First-principles data

- alpha-quartz silicon dioxide (#154), complex of a substitutional Sn impurity at the Si site and interstitial O, charge +2, spin 1, about C1 symmetry, nucleus: O with 1 Si at 1.62 Å and 1 Sn at 1.94 Å, 2.61 Å from the atom with the most spin: r2SCAN on HSE06 geometries ¹⁷O C_Q -5.52 MHz, atomic spin population (Voronoi partitioning) 0.035 electrons
- monoclinic hafnium dioxide, substitutional Y impurity at the Hf site, charge +1, spin 1, about C1 symmetry, nucleus: O with 2 Hf at 2.14 to 2.17 Å and 1 Y at 2.36 Å, with the most spin: r2SCAN on HSE06 geometries (remark: a lower, rearranged state exists) ¹⁷O C_Q -12.1 MHz, atomic spin population (Voronoi partitioning) 0.683 electrons